{"compound": "Ge1 La1 Ru2 Si1", "space_group": "I4mm", "system": "biaxial ε_∥ = +1.5%, (001) plane", "method": "PBEsol", "volume [Å³/atom]": 18.2}